Calculated properties

MACE-MPA-0 (machine-learned potential) gives tetragonal ordered InP0.4As0.6 (I-4m2) a second-order elastic constant C44 of 33.46 GPa, a VRH Poisson's ratio of 0.322, a theoretical Vickers hardness (Hv, empirical model) of 3.595 GPa, a vL (polycrystal) of 4.248 km/s, a transverse acoustic velocity vT in polycrystalline form of 2.176 km/s and a θD from elastic constants of 237.8 K. PET-OMAD-S (machine-learned potential) predicts that BaCaZn2Si2 (P-3m1) has a second-order elastic constant C44 of 37.16 GPa, a VRH Poisson's ratio of 0.203, a vL (polycrystal) of 4.769 km/s, a transverse acoustic velocity vT in polycrystalline form of 2.911 km/s and a θD from elastic constants of 336.9 K. MACE-MPA-0 (machine-learned potential) predicts that Hf2CP (P63/mmc) has a second-order elastic constant C44 of 136.0 GPa, a VRH Poisson's ratio of 0.250, a vL (polycrystal) of 5.517 km/s, a transverse acoustic velocity vT in polycrystalline form of 3.187 km/s and a θD from elastic constants of 425.8 K. PET-OMAD-S (machine-learned potential) gives TaAg2In (P4mm) a second-order elastic constant C44 of 57.29 GPa, a VRH Poisson's ratio of 0.339, a vL (polycrystal) of 3.872 km/s, a transverse acoustic velocity vT in polycrystalline form of 1.911 km/s and a θD from elastic constants of 244.8 K. MACE-MPA-0 (machine-learned potential) predicts that rhombohedral LaZnPN (R3m) (remark: doubtful: it relaxed to a cell whose proportions differ from the given one's by over 8%) has a second-order elastic constant C44 of 20.42 GPa, a VRH Poisson's ratio of 0.353, a vL (polycrystal) of 3.775 km/s, a transverse acoustic velocity vT in polycrystalline form of 1.799 km/s and a θD from elastic constants of 221.2 K. SevenNet-0 (machine-learned potential) predicts that tetragonal BaMn2BiAs (I4mm) (remark: not the ground state) has a second-order elastic constant C44 of 16.50 GPa, a VRH Poisson's ratio of 0.307, a vL (polycrystal) of 3.020 km/s, a transverse acoustic velocity vT in polycrystalline form of 1.592 km/s and a θD from elastic constants of 184.4 K. LDA gives cubic TiPdPb (F-43m) a second-order elastic constant C44 of 50.58 GPa, a VRH Poisson's ratio of 0.350, a vL (polycrystal) of 4.317 km/s, a transverse acoustic velocity vT in polycrystalline form of 2.072 km/s and a θD from elastic constants of 257.5 K. r2SCAN gives NaCl-type gallium monotelluride a second-order elastic constant C44 of 19.74 GPa, a VRH Poisson's ratio of 0.312, a vL (polycrystal) of 3.595 km/s, a transverse acoustic velocity vT in polycrystalline form of 1.879 km/s and a θD from elastic constants of 213.7 K. Measurements on GaTe (monoclinic, C2/m) find a Debye temperature of 158 K. PET-MAD-S 1.6 (machine-learned potential) gives Hg3Zn2S4Te (R3m) a second-order elastic constant C44 of 14.94 GPa, a VRH Poisson's ratio of 0.358, a vL (polycrystal) of 3.487 km/s, a transverse acoustic velocity vT in polycrystalline form of 1.639 km/s and a θD from elastic constants of 187.4 K. PET-OMAD-S+D3(BJ) (machine-learned potential) predicts that CsYHgBr6 (P312) (remark: doubtful: it relaxed to a cell whose proportions differ from the given one's by over 8%) has a second-order elastic constant C44 of 3.95 GPa, a VRH Poisson's ratio of 0.394, a vL (polycrystal) of 2.050 km/s, a transverse acoustic velocity vT in polycrystalline form of 0.857 km/s and a θD from elastic constants of 87.33 K. PET-OMat-S (machine-learned potential) gives tetragonal CdInGaTe4 (I-4) a second-order elastic constant C44 of 17.99 GPa, a VRH Poisson's ratio of 0.251, a vL (polycrystal) of 2.732 km/s, a transverse acoustic velocity vT in polycrystalline form of 1.575 km/s and a θD from elastic constants of 158.7 K. PBEsol+D3 gives tetragonal LiSr2NTe (P4/mmm) a second-order elastic constant C44 of 42.05 GPa, a VRH Poisson's ratio of 0.194, a vL (polycrystal) of 4.825 km/s, a transverse acoustic velocity vT in polycrystalline form of 2.972 km/s and a θD from elastic constants of 344.6 K. MACE-MPA-0 (machine-learned potential) predicts that Zr3AuZn2 (P4/mmm) has a second-order elastic constant C44 of 65.76 GPa, a VRH Poisson's ratio of 0.372, a vL (polycrystal) of 4.048 km/s, a transverse acoustic velocity vT in polycrystalline form of 1.828 km/s and a θD from elastic constants of 229.3 K. MACE-MPA-0 (machine-learned potential) predicts that CaFeMnP2 (I-4m2) (remark: doubtful: it relaxed to a cell whose proportions differ from the given one's by over 8%) has a second-order elastic constant C44 of 81.84 GPa, a VRH Poisson's ratio of 0.194, a vL (polycrystal) of 6.394 km/s, a transverse acoustic velocity vT in polycrystalline form of 3.938 km/s and a θD from elastic constants of 526.6 K. PBEsol predicts that trigonal Sc3YAl2N6 (P-3m1) has a second-order elastic constant C44 of 137.1 GPa, a VRH Poisson's ratio of 0.231, a vL (polycrystal) of 9.235 km/s, a transverse acoustic velocity vT in polycrystalline form of 5.459 km/s and a θD from elastic constants of 816.8 K. PET-OMAD-S (machine-learned potential) predicts that MgNb2B6 (P6/mmm) has a second-order elastic constant C44 of 187.1 GPa, a VRH Poisson's ratio of 0.176, a vL (polycrystal) of 9.148 km/s, a transverse acoustic velocity vT in polycrystalline form of 5.734 km/s and a θD from elastic constants of 899.5 K.